Formula & Symmetry & Functional & % change in a per 1% change in cell volume & Δb/b (%) per 1% ΔV/V & % change in c per 1% change in cell volume \\
\hline
strontium iridium oxide (Sr$_7$Ir$_4$O$_{19}$) & P$\bar{1}$ & r2SCAN meta-GGA & 0.27 & 0.37 & 0.31 \\